First-principles data

rev-vdW-DF2//r2SCAN+rVV10 predicts that SiMe3(NMe2) adsorbed on chlorinated monoclinic HfO2(-111), with 2.3 terminal Cl and 6.9 bridging Cl per nm² (undissociated, 0.76 molecules/nm²) (remark: not checked against measurements) has an energy of adsorption, negative when adsorption is favorable of -0.46 eV.
rev-vdW-DF2 gives adsorbed NH on bare Ru(0001) (undissociated, 0.99 molecules/nm²) (remark: the same calculation in r2SCAN+rVV10 missed its lab check) an energy of adsorption, negative when adsorption is favorable of -5.39 eV.
RPBE-D3//r2SCAN+rVV10 gives acetic acid adsorbed on α-cristobalite SiO2(101) with 4.9 F per nm² (undissociated, 0.61 molecules/nm²) (remark: not checked against measurements) an energy of adsorption, negative when adsorption is favorable of -0.40 eV.
HSE06-D3//r2SCAN+rVV10 gives Zr(NMe2)4 adsorbed on fluorinated α-Al2O3(0001), with 15.3 bridging F per nm² (undissociated, 0.73 molecules/nm²) (remark: not checked against measurements) an energy of adsorption, negative when adsorption is favorable of -0.76 eV.
r2SCAN+rVV10 in VASP predicts that EtSH adsorbed on Si(110), with one H on each top Si atom (undissociated, 0.80 molecules/nm²) (remark: not checked against measurements) has an energy of adsorption, negative when adsorption is favorable of -0.29 eV.
RPBE-D3//r2SCAN+rVV10 gives HNMe2 adsorbed on bare β-Si3N4(0001) (undissociated, 0.67 molecules/nm²) (remark: not checked against measurements; the surface is metastable, as it has a lower form) an energy of adsorption, negative when adsorption is favorable of -2.64 eV.
rev-vdW-DF2 predicts that Ir(CO)₂(acac) adsorbed on the (111) facet of Ir (acac: acetylacetonate) (remark: this method missed its lab check) has an E_ad (negative = bound) of -2.99 eV and a formation energy referenced to solid Ir and gas-phase CH₄, H₂O and H₂ of 6.75 eV.
vdW-DF2 gives GaMe3 adsorbed on bare TiN(111), ending in Ti (undissociated, 1.08 molecules/nm²) (remark: the same calculation in r2SCAN+rVV10 missed its lab check; at best metastable, as a reacted form is lower in r2SCAN+rVV10) an energy of adsorption, negative when adsorption is favorable of -1.33 eV.
rev-vdW-DF2 gives HfCp(NMe2)3 adsorbed on bare Mo(110) (undissociated, 0.89 molecules/nm²) (remark: the same calculation in r2SCAN+rVV10 missed its lab check) an energy of adsorption, negative when adsorption is favorable of -2.90 eV.
rev-vdW-DF2 gives BuSH adsorbed on bare RuO2(110) (undissociated, 0.85 molecules/nm²) (remark: the same calculation in r2SCAN+rVV10 missed its lab check; at best metastable, as a reacted form is lower in r2SCAN+rVV10) an energy of adsorption, negative when adsorption is favorable of -2.13 eV.
RPBE-D3//r2SCAN+rVV10 gives SiH2(NEt2)2 adsorbed on bare anatase TiO2(101) (coverage 0.52 per nm², intact) (remark: not checked against measurements; partly dissociated, with a bond stretched by over 18%; at best metastable, as a reacted form is lower in r2SCAN+rVV10) an energy of adsorption, negative when adsorption is favorable of -1.12 eV.
RPBE//rev-vdW-DF2 gives Al(N(CH3)2)2Cl adsorbed on Al-terminated θ-CuAl2(001) (remark: the same calculation in rev-vdW-DF2 missed its lab check) an E_ad (negative = bound) of -1.32 eV and a formation energy E_f with respect to solid aluminum and gaseous CH₄, NH₃, HCl and H₂ of 1.87 eV.
RPBE-D3//r2SCAN+rVV10 gives H₂S on 4H-SiC(0001) terminated by one OH group per surface Si atom (undissociated, 1.02 molecules/nm²) (remark: not checked against measurements; an idealized termination) an energy of adsorption, negative when adsorption is favorable of -0.21 eV.
r2SCAN+rVV10//rev-vdW-DF2 predicts that adsorbed Al(CH₃CH(CH₂)CH₃)3 on the aluminum-terminated (100) surface of RuAl (remark: the same calculation in rev-vdW-DF2 missed its lab check) has an E_ad (negative = bound) of -1.67 eV and a reaction energy of formation from solid aluminum, gaseous CH₄ and gaseous H₂ of 7.10 eV.
rev-vdW-DF2 predicts that AlCl₃* on Al/Ir-terminated IrAl(110) (remark: this method missed its lab check) has an E_ad (negative = bound) of -2.08 eV and a reaction energy of formation from solid aluminum, gaseous HCl and gaseous H₂ of -5.08 eV.
rev-vdW-DF2//r2SCAN+rVV10 predicts that MeSO3H adsorbed on bare monoclinic WO3(001) (undissociated, 0.92 molecules/nm²) (remark: not checked against measurements) has an energy of adsorption, negative when adsorption is favorable of -1.23 eV.